Computed values

| Compound | Space group | System | Method | Maximum displacement of a host atom from its unrelaxed position [Å] |
|---|---|---|---|---|
| tetragonal Fe5Sb4 | I4/m | Fe(i)^{×}, 27-site supercell | r2SCAN | 0.264 |
| LiVF4 | Cmmm | neutral F interstitial, 24-atom cell | PBEsol | 0.512 |